| formula | space group | system | theory | calculated energy gap [eV] | expt. |
|---|---|---|---|---|---|
| RbBr | Fm-3m | on the lattice of RbI | r²SCAN | 4.44 | unstrained RbBr (NaCl structure, Fm-3m): band gap 7.51 eV |
| CdTe (cadmium telluride) | - | - | PBE | 0.58 | band gap 1.44 eV (cubic, direct) |
| YGaN$_2$ | Cm | - | HSE06@PBE | 2.47 | - |
| Ba2TiRuO6 | Amm2 | - | r²SCAN | 0.00 | - |
| ordered YSc$_{0.5}$In$_{0.5}$N$_2$ | Cm | -1.5% uniaxial strain along [100] | LDA | 0.87 | - |
| GaAlSb2 | R3m | - | WC | 0.16 | - |
| rutile (titanium dioxide) | - | +2.4% uniaxial strain along [001], other dimensions held | GFN1-xTB (tight binding) | 1.45 | unstrained TiO2 (rutile, P42/mnm): band gap 3.0 eV (bulk) |
| ordered Sn$_{0.1}$Si$_{0.4}$Ge$_{0.5}$ | I$\bar{4}$ | +1.6% uniaxial strain along [001], other dimensions held | HSE06@PBE | 0.99 | - |
| TaTi$_2$C$_2$N | P$\bar{3}$m1 | - | LDA (VWN) | 0.00 | - |
| cristobalite-type boron phosphate | - | -3% biaxial strain in the (001) plane | GLLB-SC | 11.54 | - |
| diamond (carbon) | - | - | HSEsol | 5.20 | band gap 5.5 eV (diamond, 300 K) |
| ordered Hf$_{0.75}$Zr$_{0.25}$O$_2$ | Amm2 | - | HSE06@PBE | 6.43 | - |
| wurtzite Si$_{0.5}$Ge$_{0.5}$ | P6$_3$mc | - | HSE06@PBE | 0.97 | Si0.5Ge0.5 (alloy, amorphous): optical gap 1.43 eV (film, hydrogenated a-Si,Ge:H, about 50 at.% Ge, magnetron sputtered, Tauc plot) |
| ordered PbS$_{0.75}$Se$_{0.25}$ | R$\bar{3}$m | -3% biaxial strain in the (0001) plane, other dimensions held | optB88-vdW | 0.28 | - |
| Ba$_3$ZrTi$_2$O$_9$ | P4/mmm | +4.5% shear strain between [100] and [001] | PBEsol | 1.77 | - |
| IrCo$_3$Si$_4$ | R3 | -3% biaxial strain in the (0001) plane | PBE | 0.00 | - |